Calculated properties

PBEsol run on Mg3ZrCu4 (R-3m), neutral Zr-on-Mg antisite (14-fold site), 32-atom cell, from the pure elements finished: ΔEf = 0.1 eV
r2SCAN+D3(BJ) run on CaZnAsH (R-3m), neutral Ca interstitial, 56-atom cell, from the pure elements finished: ΔEf = 2.4 eV
PET-OMat-S (machine-learned potential) run on RhCoP (P4/nmm), neutral cobalt monovacancy (V_Co), 24-atom host supercell, chemical potentials taken from the elemental phases finished: ΔEf = 0.8 eV
PET-MAD-S 1.6 (machine-learned potential) run on TiCu7Al5 (C2), neutral aluminum monovacancy (V_Al) (next to 6 Al, 7 Cu and 1 Ti), 26-atom host supercell, chemical potentials taken from the elemental phases finished: ΔEf = 2.1 eV
LDA run on Ga2SbBi (P-4m2), neutral antimony antisite on the bismuth site (Sb_Bi), 32-atom host supercell, chemical potentials taken from the elemental phases (remark: doubtful: it includes the strain energy of another functional's geometry) finished: ΔEf = -0.2 eV
r²SCAN run on Ag4CuIn (Cm), neutral indium monovacancy (V_In) (12-fold site), 36-atom host supercell, chemical potentials taken from the elemental phases finished: ΔEf = 0.5 eV
PBEsol run on TaNb2W4Mo (Pmmm), neutral Ta vacancy, 32-atom cell, from the pure elements finished: ΔEf = 3.9 eV
OFR2 run on ScZrTiAl (P4/nmm), neutral Zr vacancy, 32-atom cell, from the pure elements (remark: doubtful: it includes the strain energy of another functional's geometry) finished: ΔEf = 2.7 eV